Simulation summary

Calculations on a (0 1 1)-oriented surface of SrS3 (strontium trisulfide) [No. 41] (Sr termination above 2 S, from the bulk band edges) with HSE06 yield an ionization energy of 4.69 eV. Calculations on BaMg2Se3(0 1 0) [No. 71] (BaMg2Se3 termination above BaMg2Se3, from the bulk band edges) with r2SCAN+rVV10 yield an ionization energy of 5.04 eV. Calculations on the (101) surface of C6H3Li2N3O7 [P21] (ending in O over Li and OH, from the bulk band edges) with HSE06 yield an ionization energy of 7.92 eV. Calculations on a (0 0 1)-oriented surface of Rb2S5 (rubidium pentasulfide) [No. 19] (Rb termination above S, from the bulk band edges) with HSE06 yield an ionization energy of 4.14 eV. Calculations on MnAl2Se3S(0 0 1) [No. 1] (a half layer of Al termination above SeS, from the bulk band edges) with r2SCAN yield an ionization energy of 7.34 eV. With HSE06, we obtain for InSb3S6(1 0 -1) [No. 11] (S (out of SbS) termination above In and S, from the bulk band edges) an ionization energy of 6.32 eV. Calculations on a (1 1 0)-oriented surface of BaTiO3 (BTO) [No. 20] (BaO (out of Ba2Ti2O2) termination above 2 O, BaTi2O (out of Ba2Ti2O2) and 4 O, from the bulk band edges) with r2SCAN yield an ionization energy of 4.37 eV. With HSE06, we obtain for monoclinic barium magnesium disilicate(0 1 0) (2 Ba termination above 2 O, from the bulk band edges) an ionization energy of 4.91 eV. Calculations on the (40-1) surface of Nd2Ta2O7Cl2 [C2/m] (ending in Cl over O, from the bulk band edges) with r2SCAN (remark: 4f levels left out) yield an ionization energy of 7.39 eV. Calculations on Mg4TeSe3(11-20) [No. 160] (Mg4TeSe3 termination above Mg4TeSe3, from the bulk band edges) with r2SCAN+rVV10 yield an ionization energy of 5.61 eV. Calculations on AgCuCrF6(1 1 0) [No. 15] (Cu (out of CuCrF) termination above 2 F (out of 3 F), F (out of 3 F), CrF (out of CuCrF) and F, from the bulk band edges) with r2SCAN+U yield an ionization energy of 6.02 eV. Calculations on antifluorite lithium selenide(3 3 1) [No. 225] (Li termination above Se, from the bulk band edges) with r2SCAN yield an ionization energy of 5.29 eV. With HSE06, we obtain for 4H-tin diselenide(0001) (Se termination above Sn, from the bulk band edges) an ionization energy of 6.43 eV. Calculations on Cu2InGaTe2Se2(1 1 -1) [No. 5] (Cu termination above Te, from the bulk band edges) with r2SCAN+rVV10 yield an ionization energy of 4.82 eV. Calculations on a (10-10)-oriented surface of Cs2S2O6 (cesium dithionate) [No. 186] (Cs (out of CsS2) termination above O, 2 O, 2 S (out of CsS2) and 2 O, from the bulk band edges) with r2SCAN yield an ionization energy of 5.82 eV. Calculations on NaTbP2S6(-1 1 2) [No. 2] (a half layer of S termination above a half layer of S and S, from the bulk band edges) with r2SCAN (remark: 4f levels left out) yield an ionization energy of 6.40 eV. Calculations on hexagonal tungsten disilicide(10-11) (Si termination above WSi, from the bulk band edges) with r2SCAN yield an ionization energy of 4.50 eV. Calculations on the (110) surface of Sc2WO6 [P42/mnm] (ending in O over 2 O, from the bulk band edges) with r2SCAN yield an ionization energy of 7.54 eV. Calculations on CaFe2O4-type strontium scandate(0 0 1) (O termination above SrO, from the bulk band edges) with HSE06 yield an ionization energy of 6.36 eV. Calculations on the (100) surface of LaCuMnSe3 [P21/m] (ending in Se over Mn, Se and La, from the bulk band edges) with HSE06 yield an ionization energy of 6.04 eV. With HSE06, we obtain for the (001) surface of Sr2P6O17 [P21] (ending in O over PO3 (out of PO4), half a plane of P, O (out of PO4) and Sr, from the bulk band edges) an ionization energy of 8.83 eV. With r2SCAN+rVV10, we obtain for a (0 0 1)-oriented surface of KCdCl3 (potassium cadmium trichloride) [No. 62] (Cl termination above K, from the bulk band edges) an ionization energy of 7.16 eV. Calculations on a (1 1 0)-oriented surface of AlCl3 (aluminium chloride) [No. 12] (Cl termination above Cl and Al, from the bulk band edges) with r2SCAN+rVV10 yield an ionization energy of 9.02 eV. Calculations on Er(OH)2Cl(1 0 -1) [No. 11] (Cl (out of OCl) termination above Er, O (out of OCl) and H, from the bulk band edges) with r2SCAN+rVV10 (remark: 4f levels left out) yield an ionization energy of 8.89 eV.